crystal  system  method  mean separation of the defect's phosphorus atom from 3 neighbouring gallium atoms [angstrom]  total spin moment m_spin [Bohr magnetons]
GaN  complex of N-site P and Ga-site Ca, q = 0, C3v  r2SCAN  2.208  1